Calculated properties

When the Si(001)/NiSi interface, with Ge segregation is calculated with r²SCAN, the interfacial energy is 1.37 J m-2. When the BAs(110)/Sr interface is calculated with r²SCAN, the interfacial energy is -2.16 J m-2. When the Ga<sub>2</sub>AsSb(001)/Gd interface is calculated with r²SCAN, the interfacial energy is -3.25 J m-2. When Pd on SiGe(001) is calculated with r²SCAN, the interfacial energy is -3.49 J m-2. When the InAlAs<sub>2</sub>(110)/Ru interface is calculated with r²SCAN, the interfacial energy is 1.10 J m-2. We ran r²SCAN on the Cd<sub>2</sub>SeTe(001)/ZrN interface and found that its interfacial energy is 0.625 J m-2. We ran r²SCAN on ErSb on AlSb(110) and found that its interfacial energy is 0.439 J m-2. When the AlGaSb<sub>2</sub>(001)/In interface is calculated with r²SCAN, the interfacial energy is 0.234 J m-2. We ran r²SCAN on the GaSb(001)/Re interface and found that its interfacial energy is 1.61 J m-2. When MoSi2 on CdZnTe2(110) is calculated with r²SCAN, the interfacial energy is 1.89 J m-2. When the BP(001)/Ru interface is calculated with r²SCAN, the interfacial energy is 1.25 J m-2. We ran r²SCAN on the InGaP<sub>2</sub>(110)/HfB<sub>2</sub> interface and found that its interfacial energy is 1.46 J m-2. We ran r²SCAN on Pt2Ge on GaSb(001) and found that its interfacial energy is -0.101 J m-2. We ran r²SCAN on the BP(110)/PtGe interface and found that its interfacial energy is 1.70 J m-2. When the CdS(000-1)/NiSi interface is calculated with r²SCAN, the interfacial energy is 1.35 J m-2. When NbSi2 on ZnTe(001) is calculated with r²SCAN, the interfacial energy is 1.37 J m-2. We ran r²SCAN on the BP(001)/NbC interface and found that its interfacial energy is 1.44 J m-2. We ran r²SCAN on the InGaAs<sub>2</sub>(001)/NiGa interface and found that its interfacial energy is 0.878 J m-2. When the SiGe(110)/Al interface is calculated with r²SCAN, the interfacial energy is 0.972 J m-2. When Tm on GaAs(001) is calculated with r²SCAN, the interfacial energy is -3.65 J m-2. We ran r²SCAN on Bi on AlAs(001) and found that its interfacial energy is 0.824 J m-2. We ran r²SCAN on TaC on AlGaSb2(110) and found that its interfacial energy is 1.50 J m-2. When the InAlP<sub>2</sub>(001)/TiGe<sub>2</sub> interface is calculated with r²SCAN, the interfacial energy is 0.726 J m-2. When the ZnTe(001)/Pt<sub>2</sub>Ge interface is calculated with r²SCAN, the interfacial energy is 0.826 J m-2.